Simulation summary

crystal  symmetry  case  theory  electronic density of states near the Fermi level (within about 0.2 eV) [states/eV per atom]
NiPtS₂  R3m  2D sheet, 1 layer  DFT (PBE)  0.604